First-principles data

## rhombohedral MoPd4 in R-3m, (0001) biaxial strain, ε∥ = +1.5%, ε⊥ = 0
DFT-r2SCAN results
remark: without LO-TO splitting
highest phonon wavenumber at q = 0 (without LO–TO splitting): 232 cm-1

## orthorhombic PtCuAl2 in Cmme
PET-MAD-S 1.6 (machine-learned potential) results
lowest zone-center optical phonon frequency (negative if imaginary): 51.54 cm-1

## Ba3As2O8 in R-3m, on the lattice of Ba3V2O8
DFT-PBEsol results
remark: doubtful: two programs disagree under PBEsol
calculated Eg (direct): 4.512 eV

## trigonal InGa3P2As2 in P3m1, at 2 GPa
DFT (LDA) results
atomic volume: 21.5 A^3/atom

## BaCaAs2 in P-6m2, +2% uniaxial strain along [1-100], other dimensions held
DFT-r2SCAN results
strain energy: 2.926 meV/atom
tension-positive uniaxial stress: 1.475 GPa

## tetragonal Li2MgSnSe4 in I-4
DD-RSH-CAM results
calculated band gap: 3.44 eV
observed: Li2MgSnSe4 (orthorhombic): band gap = 2.62 eV

## Cu2VTeS3 in Cm
HSE06+D3(BJ) results
enthalpy of formation: -0.44 eV per atom

## orthorhombic Ti2TaCu3 in Pmmm
DFT-PBEsol results
ρ: 9.268 g cm⁻³
mean nearest-neighbor separation: 2.687 angstrom
length of lattice vector a: 2.694 angstrom
b lattice parameter: 3.822 angstrom
length of lattice vector c: 8.134 angstrom
average Cu-site bond length (12 nearest neighbors): 2.702 angstrom

## tetragonal La2BiO2 in I4/mmm
DFT-r2SCAN results
atomic volume: 23.6 A^3/atom

## tetragonal Ba2HfO4 in I4/mmm
PET-MAD-S 1.6 (machine-learned potential) results
atomic volume: 16.7 A^3/atom

## tetragonal Rh5Cd in P4/mmm, uniaxial [110] strain of +2.4%, laterally clamped
DFT-PBEsol results
remark: without LO-TO splitting
highest phonon wavenumber at q = 0 (without LO–TO splitting): 228 cm-1

## Hf5Pt3 in P-4m2, +3% uniaxial strain along [001]
MS2 results
average DOS within approximately ±0.2 eV of the Fermi level: 0.733 states/eV per atom

## SrTiPt in P4/nmm
DFT-r2SCAN results
room-temperature resistivity: 34.0 μΩ-cm

## tetragonal Pb3SnSeTe3 in P4/mmm, (001) biaxial strain, ε∥ = +3%, ε⊥ = 0
HISS+SOC results
calculated band gap: 0.31 eV

## B4P2AsSb in Amm2, at 10 GPa
DFT-HSE06 results
calculated band gap: 1.21 eV

## trigonal Pd3In2 in P-3m1
MACE-MPA-0 (machine-learned potential) results
atomic volume: 19.7 A^3/atom

## tetragonal Y2RuSi2 in P4/mbm
r2SCAN+rVV10 results
atomic volume: 19.0 A^3/atom

## orthorhombic MoRh2 in Cmcm
DFT-PBEsol results
lowest zone-center optical phonon frequency (negative if imaginary): 163.2 cm-1
dimensionless electron–phonon coupling λel-ph: 0.459
300 K electron mean free path: 4.838 nm

## Nb4V2CN5 in P3m1
PET-OMAD-S (machine-learned potential) results
atomic volume: 9.9 A^3/atom

## InGa2AlAs4 in Pmm2, +0.8% biaxial strain in the (001) plane
DFT-HSE06 results
longest As bond length in the first coordination shell: 2.616 angstrom
(001) out-of-plane strain: -0.743 %

## monoclinic InGaAlSbP4 in Pm
WC results
average DOS within approximately ±0.4 eV of the Fermi level: 0.156 states/eV per atom

## tetragonal MnNi4 in I4/m
MACE-MPA-0 (machine-learned potential) results
c44: 117.9 GPa
polycrystalline Poisson's ratio ν (Hill average): 0.293
polycrystalline longitudinal sound velocity: 5.758 km s⁻¹
vt (polycrystal): 3.117 km s⁻¹
θD from the mean sound velocity: 461.0 K

## Li2InGaSe4 in I-4, +3% uniaxial strain along [001], other dimensions held
rev-vdW-DF2 results
strain energy: 3.375 meV/atom
tension-positive uniaxial stress: 1.455 GPa

## Mg4SeTe3 in Cmmm
mBEEF results
enthalpy of formation: -0.97 eV per atom